C-doped Σ11 (332)[11̄0] symmetric tilt grain boundary in bcc Mo, one solute atom per 0.93 nm² by RPBE (remark: the same calculation in r2SCAN missed its lab check) -> ΔE_seg for the lowest-energy segregation site, bulk Mo interstitial reference (negative = attractive) -1.98 eV